{"formula": "SnSSe", "sg": "C2/m", "xc": "r2SCAN+D3(BJ)", "remark": "doubtful", "hole eff. mass (directional harmonic avg.) [m₀]": 0.799}
{"formula": "half-Heusler LiZnP", "xc": "RPBE", "hole eff. mass (directional harmonic avg.) [m₀]": 0.223}
{"formula": "MoW₃Se₂Te₆", "sg": "Pmm2", "xc": "GLLB-SC", "hole eff. mass (directional harmonic avg.) [m₀]": 0.568}
{"formula": "YScTa2O8", "sg": "P2", "xc": "DFT-PBEsol", "remark": "doubtful", "hole eff. mass (directional harmonic avg.) [m₀]": 2.700}
{"formula": "W₅S₆Se₄", "sg": "Cm", "xc": "PBE+D3(BJ)", "hole eff. mass (directional harmonic avg.) [m₀]": 0.719}
{"formula": "YIn₂AlO₆", "sg": "R3", "xc": "DFT-PBE", "remark": "doubtful", "hole eff. mass (directional harmonic avg.) [m₀]": 2.019}
{"formula": "Pb2Ge6S3Se5", "case": "sheet", "xc": "DFT-r2SCAN", "hole eff. mass (directional harmonic avg.) [m₀]": 0.483}
{"formula": "Ca₆AsNSb₂", "sg": "Fm3̄m", "xc": "WC", "hole eff. mass (directional harmonic avg.) [m₀]": 0.156, "shear modulus (VRH average) [GPa]": 34.51, "polycrystalline Young's modulus (Hill) [GPa]": 83.72, "frequency of the highest optical mode at Γ in the computed cell [cm^-1]": 400.3, "Poisson's ratio (Voigt–Reuss–Hill average)": 0.213, "isotropic aggregate V_P [km s⁻¹]": 5.137}
{"formula": "rutile TiO₂", "xc": "vdW-DF2", "hole eff. mass (directional harmonic avg.) [m₀]": 2.637, "measured": "TiO2 (anatase, I41/amd): hole mass = 0.8 m_e (298 K)"}
{"formula": "HfSiC2", "sg": "R3m", "xc": "DFT-PBEsol", "remark": "doubtful", "hole eff. mass (directional harmonic avg.) [m₀]": 1.130}
{"formula": "Sb4S3Se3", "sg": "Pmn21", "xc": "r2SCAN+D3(BJ)", "hole eff. mass (directional harmonic avg.) [m₀]": 0.972}
{"formula": "InGaSSe", "sg": "R3m", "case": "2D sheet, layer number N = 1", "xc": "rSCAN", "remark": "doubtful", "hole eff. mass (directional harmonic avg.) [m₀]": 3.662}
{"formula": "In2SeS", "sg": "P63mc", "xc": "r2SCAN+D3(BJ)", "hole eff. mass (directional harmonic avg.) [m₀]": 0.299}
{"formula": "ScAlO₃", "sg": "R3c", "xc": "DFT-PBEsol", "hole eff. mass (directional harmonic avg.) [m₀]": 1.112}
{"formula": "YCl₃", "sg": "C2/m", "xc": "PBE+D3(BJ)", "hole eff. mass (directional harmonic avg.) [m₀]": 1.490}
{"formula": "ZrNCl", "sg": "R-3m", "case": "sheet, 2 layers", "xc": "DFT-r2SCAN", "hole eff. mass (directional harmonic avg.) [m₀]": 1.396}